DFT results

crystal & symmetry & functional & result \\
\hline
tetragonal MnPt₂Au & I4/mmm & DFT-r2SCAN & electric field gradient (EFG) Vzz at gold nuclei -11.5 ×10²¹ V/m²; asymmetry parameter of the electric field gradient at Au 0.00; magnitude of the Au quadrupole coupling constant 152 MHz; highest nuclear quadrupole resonance frequency of gold 76.1 MHz \\
tetragonal Pt₂AuIn & P4/mmm & DFT-r2SCAN & electric field gradient (EFG) Vzz at platinum nuclei -14.0 ×10²¹ V/m²; asymmetry parameter of the electric field gradient at Pt 0.45; electric field gradient (EFG) Vzz at gold nuclei -14.7 ×10²¹ V/m²; asymmetry parameter of the electric field gradient at Au 0.00; magnitude of the Au quadrupole coupling constant 195 MHz; highest nuclear quadrupole resonance frequency of gold 97.4 MHz \\
orthorhombic CeAuAl & Pnma & DFT-r2SCAN & electric field gradient (EFG) Vzz at gold nuclei 12.8 ×10²¹ V/m²; asymmetry parameter of the electric field gradient at Au 0.54; magnitude of the Au quadrupole coupling constant 170 MHz; highest nuclear quadrupole resonance frequency of gold 89.0 MHz \\
Sc2NiOs3 & R-3m & DFT-r2SCAN & electric field gradient (EFG) Vzz at osmium nuclei -18.7 ×10²¹ V/m²; asymmetry parameter of the electric field gradient at Os 0.79; magnitude of the Os quadrupole coupling constant 390 MHz; highest nuclear quadrupole resonance frequency of osmium 214 MHz \\
monoclinic Ba₂AuGa & P2₁/m & DFT-r2SCAN & electric field gradient (EFG) Vzz at gold nuclei -41.5 ×10²¹ V/m²; asymmetry parameter of the electric field gradient at Au 0.16; magnitude of the Au quadrupole coupling constant 549 MHz; highest nuclear quadrupole resonance frequency of gold 276 MHz \\
tetragonal Ni₂PtGa & P4/mmm & DFT-r2SCAN & electric field gradient (EFG) Vzz at platinum nuclei -19.0 ×10²¹ V/m²; asymmetry parameter of the electric field gradient at Pt 0.00 \\
orthorhombic CaCe₂RhPt₂Pb₃ & Amm2 & DFT-r2SCAN & electric field gradient (EFG) Vzz at calcium nuclei -0.47 ×10²¹ V/m²; asymmetry parameter of the electric field gradient at Ca 0.71; magnitude of the Ca quadrupole coupling constant 0.467 MHz; highest nuclear quadrupole resonance frequency of calcium 0.095 MHz; asymmetry parameter of the electric field gradient at Rh 0.21 \\
rhombohedral BiAuO₂ & R-3m & DFT-r2SCAN & electric field gradient (EFG) Vzz at gold nuclei -39.4 ×10²¹ V/m²; asymmetry parameter of the electric field gradient at Au 0.00 \\
orthorhombic Ba₂RhIrIn₄ & Amm2 & DFT-r2SCAN & electric field gradient (EFG) Vzz at iridium nuclei 22.0 ×10²¹ V/m²; asymmetry parameter of the electric field gradient at Ir 0.15; magnitude of the Ir quadrupole coupling constant 434 MHz; highest nuclear quadrupole resonance frequency of iridium 218 MHz \\
tetragonal Cs₂AuICl₆ & I4/mmm & r2SCAN+rVV10 & electric field gradient (EFG) Vzz at gold nuclei -29.3 ×10²¹ V/m²; asymmetry parameter of the electric field gradient at Au 0.00 \\
monoclinic BiHgBr₅ & C2/c & r2SCAN+rVV10 & electric field gradient (EFG) Vzz at mercury nuclei -26.4 ×10²¹ V/m²; asymmetry parameter of the electric field gradient at Hg 0.31 \\
rhombohedral CaPt₂Ga & R-3m & DFT-r2SCAN & electric field gradient (EFG) Vzz at platinum nuclei -19.4 ×10²¹ V/m²; asymmetry parameter of the electric field gradient at Pt 0.55 \\